DFT results

Within HSE06 on r2SCAN geometries, interstitial Ni at the As core of the 30° Shockley partial in GaAs [F-43m] (Burgers vector 1/6⟨112⟩, line along ⟨110⟩, glide plane (111), core structure: glide set, with its core atoms paired along the line, one defect per 16.0 Å of line) (remark: the same calculation in r2SCAN missed its lab check in Si; includes the potential of a charged line, which depends on the cell) is found to have an Eb to the dislocation (Eb > 0 attractive), EF − E_VBM = 0.12 eV of 0.02 eV and an Eb to the dislocation (Eb > 0 attractive), EF − E_VBM = 0.93 eV of 1.17 eV.
Within HISS, Si dangling bond (two Si and one O back bonds) near the interface of HfO2 on Si(001) with a SiO2 interlayer (0.6 Å into the Si from interface 1, the upper (001) face of Si against SiO2, total charge 0, reaction: Si• + HCl → Si-Cl + H) (remark: one path at one site in one model; the released atom ends up bonded, not free; not checked against measurements) is found to have an IS energy referenced to the separated reactants, neutral dangling bond and gas-phase HCl of 0.72 eV, a ΔETS vs. DB⁰ + HCl(g) of 1.32 eV and an E(separated products) − E(separated reactants) of 0.61 eV.
Cu(CF3C(O)CC(CF3)O)(cod) adsorbed on Al-terminated θ-CuAl2(001) (cod: 1,5-cyclooctadiene) was studied in r2SCAN+rVV10//rev-vdW-DF2 (remark: the same calculation in rev-vdW-DF2 missed its lab check; some starts fell apart, so it may be short-lived), where its E_f [Cu(s)/CH4(g)/H2O(g)/HF(g)/H2(g) references] equals 16.52 eV.
one added water molecule (whole or as two hydroxyls) in amorphous In-Zn oxide (In:Zn = 5:1) (at a site beside a void where it rests at charge 0 as two hydroxyls, with O bonded to In at 2.17 Å, In at 2.30 Å, In at 2.34 Å, and O bonded to In at 2.17 Å, In at 2.32 Å, In at 2.58 Å, Fermi level at the conduction band minimum, against water vapour) was studied in HISS (remark: a learned potential made the glass; not checked against measurements, and a related check on crystals missed; without dispersion; one site in one model), where its formation energy at charge 0 equals -1.26 eV.
Within transition-state theory on HSE06-D3(BJ)//r2SCAN+rVV10, the reaction O-SiH2I* + NH2 → O-SiHI* + NH3 (hydrogen abstraction by a radical; following O-H* + SiH2I2 → O-SiH2I* + HI; the grafted Si is bonded to one O of the surface) on hydroxylated α-cristobalite SiO2(101) (single silanols, 4.9 OH/nm²) (1.63 nm² cell) (remark: not checked against measurements; depends by tenths of an eV on whether the radical is hydrogen-bonded; depends on whether the radical takes a hydrogen bond) is found to have a log10 surface reaction rate constant (s⁻¹, from the adsorbed state, 100 °C) of 10.6, a log10 surface reaction rate constant (s⁻¹, from the adsorbed state, 200 °C) of 10.8, a log10 surface reaction rate constant (s⁻¹, from the adsorbed state, 300 °C) of 11.0 and a log10 surface reaction rate constant (s⁻¹, from the adsorbed state, 400 °C) of 11.1.
Within LC-ωPBE-D3(BJ)/SMD//B3LYP-D4, the aqueous SiF3-CH(SiH3)2 + F⁻ reaction (Si-C cleavage, SiC or SiCO cluster model) (3 further explicit waters, etchant at 1 mol/L, associative path) (remark: this method missed its lab check) is found to have a largest free energy barrier at 25 °C measured from the reactants or any preceding on- or off-pathway minimum of 120.7 kJ mol⁻¹ and a decadic logarithm of the Eyring–Polanyi rate per bond in s⁻¹ at 25 °C with etchant at 1 mol dm⁻³ of -8.4.
C at the Σ9 (114)[1-10] symmetric tilt grain boundary in fcc Ir (one solute atom per 1.25 nm²) was studied in RPBE (remark: the same calculation in r2SCAN missed its lab check), where its solute binding energy at the most stable site relative to an interstitial site in bulk Ir, negative if bound equals -1.55 eV.
the decomposition of chemisorbed or physisorbed AlH(CH3)2Cl to surface-bound Al(CH3)2Cl and H on Al/Ni-terminated NiAl(110) was studied in harmonic transition-state theory on r2SCAN+rVV10//rev-vdW-DF2 (remark: the same calculation in rev-vdW-DF2 missed its lab check on barriers; the saddle is mainly another motion than the bond's breaking), where its log10(kf/s⁻¹) at 200 °C equals 12.3, its log10(kf/s⁻¹) at 300 °C equals 12.3, its log10(kf/s⁻¹) at 400 °C equals 12.4 and its 300 °C reverse rate constant per site at unit coverages, log10(k/s⁻¹) equals 4.8.
An O atom (bonded to 1 Ga and 3 Zn; 2.96 Å from the defect) at an O vacancy holding one H (charge +1; as H on metal; the missing O was bonded to 2 In, 1 Ga and 1 Zn; nearest metals Ga at 1.7 Å, In at 2.4 Å, Zn at 2.6 Å, In at 2.8 Å and Zn at 3.2 Å) in amorphous InGaZnO4 was studied in DFT (r2SCAN) (remark: not checked against measurements; a learned potential made the glass; without the cell's charged background, about 0.2 eV higher per unit of positive charge; with the core hole its sign may differ), where its initial-state O 1s core-level shift (CLS) from the mean O binding energy in the defect-free film equals 0.41 eV and its initial-state chemical shift of the O 1s XPS binding energy from the same atom's defect-free value equals -0.05 eV.
Within optB88-vdW//rev-vdW-DF2, SiHF3(ads) on the mixed Si–Ti termination of C54-TiSi2(131) (unit cell edges a < b < c) (remark: the same calculation in rev-vdW-DF2 missed its lab check; some starts fell apart, so it may be short-lived) is found to have an adsorption energy E_ads (negative = bound) of -1.32 eV and an energy of formation from HF(g), SiH4(g) and H2(g) of -5.39 eV.
Within ωB97M-V//ωB97X-D3(BJ), the gas-phase dissociative ionization e⁻ + SnH3(SMe) → SnH3 + SMe⁺ + 2 e⁻ (remark: not checked against measurements) is found to have a thermochemical threshold at 0 K of 12.08 eV.
Within DFT (r2SCAN), an interstitial Ir atom (Ir(i)) in β-Si3N4 (net spin 1 μB at charge +2 and 2 μB at charge +1) is found to have a mass-weighted displacement ΔQ between charge states +2 and +1 of 1.83 amu^½ Å and a largest shift in atomic position between the relaxed +2 and +1 charge states of 0.20 angstrom.
the Ru(10-15)-mediated fragmentation of Al(CH3)* into Al* and CH3* was studied in rev-vdW-DF2 (remark: this method missed its lab check), where its activation energy from the adsorbed reactant equals 0.13 eV.
ZrI4 adsorbed on Si-terminated ZrSi2(021) (axes c < a < b) was studied in detailed balance with unit sticking on RPBE//rev-vdW-DF2 (remark: the same calculation in rev-vdW-DF2 missed its lab check on binding energies; some starts fell apart, so it may be short-lived), where its log10 of the thermal desorption rate constant k_des in s⁻¹ at 200 °C equals 11.9, its log10 of the thermal desorption rate constant k_des in s⁻¹ at 300 °C equals 12.8 and its log10 of the thermal desorption rate constant k_des in s⁻¹ at 400 °C equals 13.4.
Within hybrid DFT (HSE06), Be on Ga's site in β-Ga2O3 [C2/m] (in its lowest form at each charge) (remark: the supercell may bias an open shell's anisotropy; not checked against measurements) is found to have a formation energy change ΔE_form of the defect in charge state 0 for a -1.5% hydrostatic change in cell volume of -112 meV, a formation energy change ΔE_form of the defect in charge state 0 for a +1.5% hydrostatic change in cell volume of 102 meV, a ΔE_form (-2% biaxial strain, (001) plane, q = 0) of -286 meV, a ΔE_form (+2% biaxial strain, (001) plane, q = 0) of 259 meV, a ΔE^f (q = 0, σ ∥ [100], ε = -1%) of -27 meV and a ΔE^f (q = 0, σ ∥ [100], ε = +1%) of 26 meV.
C on O's site next to Ga on Al's site in alpha-Al2O3 [R-3c] (charge -2, C1 symmetry) was studied in RPBE at r2SCAN's lattice (remark: the structure may be metastable in r2SCAN), where its C–Ga bond length at the defect equals 1.854 angstrom.
Within hybrid DFT (HSE06), a Si dangling bond (backed by two C and one N) near the interface of nitrided SiO2 on 4H-SiC(11-20) (0.7 Å into the 4H-SiC from interface 1) (remark: one site in one model; this method failed its lab check) is found to have a Franck–Condon level for +1 → 0 above the valence band top of 4H-SiC of 2.39 eV, an ionic relaxation energy in charge state 0 after a vertical transition from charge state +1 of 1.00 eV, a Franck–Condon level for 0 → +1 above the valence band top of 4H-SiC of 0.39 eV, an ionic relaxation energy in charge state +1 after a vertical transition from charge state 0 of 1.00 eV and a mass-weighted displacement ΔQ between charge states +1 and 0 of 1.9 amu^½ Å.
Within r2SCAN-D4//PBE0-D3(BJ), the gas-phase reaction NbCl4(OEt) → NbCl4 + OEt (remark: not checked against measurements) is found to have a ΔH_diss(298 K) of the bond of 322.0 kJ mol⁻¹.
gaseous SiF3(StBu) (name: (tert-butanethiolato)trifluorosilane) was studied in ωB97X-D3(BJ), where its distance from the silicon centre to a ligand fluorine atom equals 1.585 angstrom, its silicon–sulfur distance equals 2.075 angstrom, its smallest F–Si–F bond angle equals 105 degrees, its widest F–Si–F angle equals 108 degrees, its smallest angle subtended at silicon by its fluorine and sulfur neighbours equals 108 degrees and its max. bond angle F-Si-S equals 115 degrees.
Within PBE0-D3(BJ)//ωB97X-D3(BJ), gaseous AlFCl (name: chlorofluoroaluminium) is found to have an IP_ad of 8.32 eV.
Within optB88-vdW//rev-vdW-DF2, the formation of SiCl* and iPr-amd* from SiClN(C(CH3)(NCH(CH3)2))(CH(CH3)2)* on the NiSi(111) surface terminated by Ni and Si atoms (iPr-amd: N,N'-diisopropylacetamidinate) (remark: the same calculation in rev-vdW-DF2 missed its lab check; the surface itself rearranges) is found to have an activation energy from the adsorbed reactant of 0.86 eV.
Within ωB97M-V//ωB97X-D3(BJ), gaseous SiMe2(NH2)2 (name: diaminodimethylsilane) (remark: not checked against measurements) is found to have a vertical ionisation energy (VIE) of 9.18 eV and an IP_ad of 8.48 eV.
a free-standing (001) film of 12 cation layers cut from polar orthorhombic (Pca21) Hf0.5Zr0.5O2 (polar axis c, Hf and Zr in alternate planes, 1×2 cell, with 1 × (O²⁻ added on the positive face and O²⁻ taken off on the negative face) per 53 Å² cell) was studied in r2SCAN on r2SCAN+rVV10 geometries (remark: not checked against measurements), where its surface formation energy (mean of both faces) equals 1.95 J/m², its relative energy with the bulk monoclinic (P21/c) phase set to zero equals 323.0 meV per cation, its E(parent bulk) − E(monoclinic P21/c bulk) equals 55.3 meV per cation and its vacuum level offset ΔE_vac (positive polar face minus negative polar face) equals -0.19 eV.
Within ωB97M-V/SMD//B3LYP-D4, V–O hydrolysis (cluster: VO(OH)2-OVO(OH)2, model for: V2O5, reagent and solvent: water) (3 further explicit waters, in pure water, hydrolysis) (remark: this method missed its lab check; the metal has fewer neighbors than in many solids, so may react far more easily than its film; the metal may hold too few waters; ωB97M-V's barriers on metals are below measured ones; forms with a further bridge, which can be much lower, were left out) is found to have a largest free energy barrier at 25 °C measured from the reactants or any preceding minimum of 67.3 kJ mol⁻¹ and a decadic logarithm of the Eyring–Polanyi rate per bond in s⁻¹ at 25 °C in neat water of 1.0.